Simulation summary

With SevenNet-0 (machine-learned potential), we obtain for Zr₃TiO₈ (space group #25) a formation energy from the elements of -3.22 eV atom⁻¹.

With DFT-PBE, we obtain for CoNiB (space group Ima2) (-1.5% biaxial strain in the (001) plane, other dimensions held) a magnetization M of 0.15 Bohr magnetons per atom.

With Stillinger-Weber (force field), we obtain for Hg2SSe (space group P3m1) (-3% biaxial strain in the (0001) plane, other dimensions held) a lowest zone-centre optic mode frequency (negative when imaginary) of 49.64 cm-1.

With DFT-r2SCAN, we obtain for Sn₇Ge₂Si₇ (space group #156) a unit-cell edge length a of 4.192 Å, a c-axis lattice parameter of 27.84 Å, a ρ_calc of 4.596 g/cm³, a mean nearest-neighbour (NN) spacing of 2.529 Å, a shortest Si nearest-neighbour distance of 2.344 Å and a longest Si bond length in the first coordination shell of 2.627 Å.

Calculations on Mo₇WN₈ (space group #156) (+1% biaxial strain in the (0001) plane, other dimensions held) with DFT-r2SCAN (remark: doubtful) yield an energy difference ΔE with respect to the unstrained lattice of 4.644 meV per atom.

With GLLB-SC, we obtain for wurtzite magnesium selenide (space group #186) (+3.6% shear strain between [0001] and [11-20]) a CBM effective mass of 0.24 m₀.

Calculations on Zn₂CdCuO₄ (space group #6) with MACE-MPA-0 (machine-learned potential) (remark: without LO-TO splitting) yield a top zone-centre optical mode of 484 cm-1.

With PET-OMat-S (machine-learned potential), we obtain for C₃Si (space group #186) a volume per atom of 8.2 Å3/atom.